Computed values

| crystal | symmetry | case | method | remark | result |
|---|---|---|---|---|---|
| CaBi2Se4 | R-3m | - | r2SCAN+rVV10 | - | lattice thermal conductivity along the a axis at room temperature from the Boltzmann transport equation with r2SCAN 3.14 W/m-K; BTE-calculated b-direction phonon thermal conductivity κph at room temperature in r2SCAN 3.14 W/m-K; lattice thermal conductivity κL in the c direction at room temperature from the phonon BTE with the r2SCAN functional 0.92 W/m-K; phonon mean free path at 50% cumulative lattice thermal conductivity at room temperature (BTE, r2SCAN) 24.4 nm; four-phonon contribution to the total scattering rate of heat-carrying phonons at room temperature (BTE, r2SCAN) 7.8 %; lattice contribution to the thermal conductivity at room temperature, maximized over direction (Boltzmann equation, r2SCAN functional) 3.14 W/m-K |
| Ga5As3Te3 | Pmm2 | temperature: 300 | Boltzmann equation in the hybrid HSE06 | k-mesh untested | direction-averaged lattice thermal conductivity κ_lat at room temperature from the HSE06 phonon BTE 5.64 W/m-K; LTC in the most thermally resistive direction at room temperature from the phonon Boltzmann equation at the HSE06 level 3.30 W/m-K; lattice thermal conductivity anisotropy ratio κ_max/κ_min at room temperature (BTE, HSE06) 2.97 |
| MgHgSn2As4 | I-4 | - | HSE06 | - | theoretical E_gap 0.46 eV |
| orthorhombic Ag2GeTe2S | Cmc2_1, no. 36 | - | a photodiode's simulation (drift-diffusion, with HSE06's gap and AMSET on r2SCAN's bands) | - | photodiode f_3dB 16.34 GHz; bandwidth × quantum efficiency 16.34 GHz; saturation photocurrent per unit area 1037.6 A/cm²; quantum efficiency under 780 nm illumination 100 % |